crystal  system  theory  remark  charge state stable throughout the band gap of In0.5Ga0.5As [e]
O interstitial near the interface between Al2O3 and As-terminated In0.5Ga0.5As(001)  8.6 Å into the In0.5Ga0.5As from interface 1, the upper As-terminated (001) face of In0.5Ga0.5As against Al2O3, bonded to 1 As + 1 Ga at charge 0, bonded to 2 Ga + 2 In at charge -2  DFT-r2SCAN  one site in one model; shallow levels aren't counted  0.00